Simulation summary

With HSE06, we obtain for a mercury substitutional on tin (Hg_Sn) in rutile SnO2 (charge -1, spin 1/2, about C2h symmetry, nucleus: Sn with 6 O at 2.03 to 2.08 Å, 3.74 Å from the atom with the most spin, mean of 4 alike) (remark: rough, as it's sensitive to the k-mesh; the isotropic part lacks core polarization) an isotropic ¹¹⁹Sn hyperfine coupling constant A_iso of 39.6 MHz and an A_dip(¹¹⁹Sn) (A∥ = A_iso + 2A_dip) of -4.38 MHz.